DFT results

Within r2SCAN molecular dynamics, one impact of a neutral 15 eV Ar atom on F/Si(100)-(2×1) (two F per dimer, one on each atom) (incident along the normal, on a line that passes 1.31 Å from Si 2.5 Å below the top and 0.63 Å from Si 3.9 Å below the top, slab at 0 K, depths below the host's highest atom, negative above it) (remark: one trajectory, not a mean) is found to have a kinetic energy of the substrate at t = 48.8 fs of 0.81 eV, a kinetic energy of the substrate at t = 57.7 fs of 0.96 eV, a kinetic energy of the substrate at t = 68.5 fs of 1.86 eV, a kinetic energy of the substrate at t = 82.6 fs of 2.66 eV, a kinetic energy of the substrate at t = 157.6 fs of 4.66 eV and a kinetic energy of the substrate at t = 211.6 fs of 6.32 eV.
Within r2SCAN molecular dynamics, one impact of a neutral 35 eV Ar atom on m-HfO2(-111) fluorinated to 18.3 F atoms/nm² (incident along the normal, aimed at a point 0.1 Å from the middle of the widest gap between the top atoms, on a line that passes 1.73 Å from F 1.0 Å above the top and 1.85 Å from F 0.3 Å above the top, slab at 0 K, depths below the host's highest atom, negative above it) (remark: one trajectory, not a mean) is found to have a kinetic energy of the substrate at t = 1 fs of 0.00 eV, a kinetic energy of the substrate at t = 6 fs of 0.00 eV, a kinetic energy of the substrate at t = 11 fs of 0.01 eV, a kinetic energy of the substrate at t = 16.1 fs of 0.15 eV, a kinetic energy of the substrate at t = 21.5 fs of 1.13 eV and a kinetic energy of the substrate at t = 26.7 fs of 5.18 eV.